Within HSE06 hybrid DFT, Ca2AlNbO6 (No. 14) is found to have a net moment of 0.00 μB per atom.

Within r2SCAN meta-GGA, Y3Ru (No. 62) is found to have a net moment of 0.00 μB per atom.

Fe9Al2B9 (No. 63) was studied in r2SCAN meta-GGA, where its volume equals 8.6 Å³ per atom.

Within r2SCAN meta-GGA, MgHfSe3 (No. 162) is found to have a density of 6.13 g/cm³ and a cohesive energy of 4.59 eV/atom.

Within HSE06 hybrid DFT, LiScU2O4Cl8 (No. 2) is found to have a calculated band gap with spin-orbit coupling of 3.03 eV.

Within r2SCAN meta-GGA, Y9C3O2NF6 (Cm) is found to have an energy of formation of -2.66 eV per atom.

Ag2Nb3O7F3 (No. 9) was studied in r2SCAN+rVV10, where its volume equals 13.3 Å³ per atom.

Within r2SCAN meta-GGA, Hf2Zr2WC5 (No. 194) is found to have a shear modulus of 194 GPa and a Young's modulus of 469 GPa.

Within a learned potential, on a structure that the potential relaxed and DFT didn't, La3YNi4 (No. 156) is found to have a volume by a learned potential, on a structure that it relaxed and DFT didn't of 24.63 Å³ per atom, a formation energy by a learned potential, on a structure that it relaxed and DFT didn't of -0.245 eV per atom and an energy above rivals by a learned potential, on a structure that it relaxed and DFT didn't of 86 meV per atom.

Within r2SCAN+rVV10, the (102) surface of InAl2Sb3 (C222) is found to have a surface energy of 0.68 J/m².

The (201) face of Li2MgCl4 (No. 65) was studied in r2SCAN+rVV10, where its surface energy equals 0.31 J/m².

Rb3MnCr4Sb2O14 (No. 2) was studied in r2SCAN meta-GGA, where its bulk modulus equals 70 GPa.

Within r2SCAN+rVV10, OsC2O2I2 (No. 61) is found to have a volume of 23.8 Å³ per atom.

Within r2SCAN meta-GGA, Ti6O7 (No. 148) (remark: the magnetic order is undecided) is found to have a largest atomic moment of 0.34 μB, a magnetisation of 0.00 T, a size of the spin polarisation at Fermi level of 0.00 % and a lead of parallel spins over the best other order of -3 meV per magnetic atom.

Be8Ge8BiP15 (No. 1) was studied in r2SCAN meta-GGA, where its volume equals 18.0 Å³ per atom.

Within r2SCAN meta-GGA, H_i in BeAl2SiN4 (No. 7) is found to have a binding energy of one added H atom of -3.16 eV, a volume that one added H atom takes up of 2.6 Å³ and a change of the cell's net moment with one H atom added of 1 μB.